Computed values

With r2SCAN, we obtain for a neutral vacant Si site (site 4 of 9) in ordered Sn0.4375Si0.5625 in Cm (supercell size: 48 atoms) (remark: doubtful: a label or description may not fit the structure that was computed) a net μ_spin per cell of 0.410 μB and a largest local magnetic moment (spin contribution) of 0.065 μB.
Calculations on Ge2Te in P21/m with optB88-vdW yield a density of states within about 0.4 eV of the Fermi energy of 0.202 states/eV per atom.
Calculations on gallium selenide (Ga2Se3) in C2/m with HISS yield a computed E_g of 2.31 eV. When Ga2Se3 (phase not stated) is measured, the band gap is 2.0 eV.
With r2SCAN, we obtain for the (010) surface of Cs2WO2F4 in C2/m (12.3 Å film) a γ_surf of 0.23 J/m2.
With PBEsol, we obtain for the Hf-Rh-Co-Ga compound HfRhCoGa in F-43m a C12 of 173.7 GPa, a C44 of 88.35 GPa, a largest local magnetic moment (spin contribution) of 0.698 μB, a ν_H of 0.363, a polycrystalline P-wave velocity of 4.768 km/s and a transverse sound velocity v_t of the polycrystalline aggregate of 2.208 km/s.
With HSE12s, we obtain for a (11-20)-oriented surface of hafnium niobium indium carbide (HfNbInC) in P-3m1 (film 8.1 angstroms in thickness) a computed E_g of 0.00 eV.
Calculations on iridium aluminum boride (Ir6Al2B) in Fm-3m with PBEsol yield a cell volume per atom of 13.4 Å^3/atom.
Calculations on a (110)-oriented surface of Hf-Mn-Fe compound Hf5MnFe4 in P4/mmm (film 6.6 angstroms in thickness) with PBEsol yield a density of states within about 0.2 eV of the Fermi energy of 1.118 states/eV per atom, a spin polarization near E_F of -39.36 % and a largest local magnetic moment (spin contribution) of 2.565 μB.
Calculations on a sheet of Ga3SeS2 with TASK (remark: doubtful) yield an electron affinity χ of 2.78 eV.
Calculations on wurtzite-stannite Cu2CdSiS4 with DD-r2SCANH yield a computed largest spacing between adjacent energy levels near the Fermi level of 2.536 eV and a computed HOMO-LUMO energy gap ΔE_HL of 2.536 eV. Experiment gives it a band gap of 2.45 eV (wurtz-stannite, 300 K, indirect).
With LDA, we obtain for AlB2SbAs2 in Cm a density of states within about 0.4 eV of the Fermi energy of 0.192 states/eV per atom.
Calculations on the Ti-Ta-W compound Ti4TaW13 in Cm (pair in the far arrangement) with optB88-vdW yield a density of states within about 0.4 eV of the Fermi energy of 0.778 states/eV per atom.